Simulation summary

formula  space group  system  theory  remark  ¹⁷O isotropic hyperfine coupling constant [MHz]  ¹⁷O dipolar hyperfine coupling T (A∥ = a_iso + 2T) [MHz]  quadrupolar coupling constant χ of oxygen-17 [MHz]  spin density integrated over the atom's Voronoi cell [electrons]
monoclinic HfO2  P21/c, monoclinic  sulfur dopant on an oxygen site adjacent to a barium dopant on a hafnium site, charge +1, spin 1/2, on the O site with 3 Hf at a mean 2.08 Å, about C1 symmetry, nucleus: O with 1 S at 1.66 Å, 2 Hf at 2.19 to 2.27 Å and 1 Ba at 2.59 Å, 1.66 Å from the atom with the most spin  DD-PBE0 on HSE06 geometries  this charge is never the stable one  -21.7  -21.3  -7.83  0.119